Calculated properties

Formula & System & Theory & Remark & Maximum change in C–C bond length upon adsorption [Å] \\
\hline
RuCp2 adsorbed on bare β-Mo2N(001) & not dissociated, surface concentration 0.69E14 cm-2 & r2SCAN+rVV10 & partly dissociated, with a bond stretched by over 18%; the surface is metastable, as it has a lower form; a bond of the surface opens & 0.062 \\